monoclinic VTiHfN3 (C2, monoclinic) | LDA (VWN) | average DOS within approximately ±0.4 eV of the Fermi level 0.571 states/eV per atom | largest local spin magnetic moment μ_spin 0.000 Bohr magnetons
tetragonal Nb2Ti3ZrN6 (P4/mmm, tetragonal), uniaxial [100] strain of +1.5% | DFT (PBEsol) | average DOS within approximately ±0.4 eV of the Fermi level 0.434 states/eV per atom | E_strained − E_unstrained 2.724 meV atom⁻¹ | uniaxial stress (tension positive) 5.833 GPa
monoclinic W5ZrN6 (C2/m, monoclinic), constrained to the ZrNb5N6 lattice | optB88-vdW | average DOS within approximately ±0.4 eV of the Fermi level 0.559 states/eV per atom
monoclinic Ti5ZrN6 (C2/m, monoclinic), uniaxial [010] strain of +1.2% | DFT (PBEsol) | average DOS within approximately ±0.4 eV of the Fermi level 0.399 states/eV per atom | E_strained − E_unstrained 1.910 meV atom⁻¹ | uniaxial stress (tension positive) 5.014 GPa
cubic NiCo3Si8 (Pm-3m, cubic) | vdW-DF-C09 | average DOS within approximately ±0.4 eV of the Fermi level 0.296 states/eV per atom
orthorhombic NbTa2N3 (Imm2, orthorhombic), uniaxial [010] strain of -0.75% | DFT (PBEsol) | average DOS within approximately ±0.4 eV of the Fermi level 0.086 states/eV per atom | E_strained − E_unstrained 1.549 meV atom⁻¹ | uniaxial stress (tension positive) -6.021 GPa
rhombohedral Si7C6Ge (R3m, rhombohedral), under an applied pressure of 1 GPa | rev-vdW-DF2 (remark: doubtful) | average DOS within approximately ±0.4 eV of the Fermi level 0.130 states/eV per atom
orthorhombic Al4Pt (Ccce, orthorhombic) | DFT (PBEsol) | average DOS within approximately ±0.4 eV of the Fermi level 0.397 states/eV per atom